Calculated properties

- orthorhombic TiNb (No. 65), (100) surface, film thickness 8.2 Å: DFT-PBE ⟨d$_{NN}$⟩ 2.740 angstrom, slab thickness between the outermost nuclei 6.244 angstrom, closest atom–atom distance 2.702 angstrom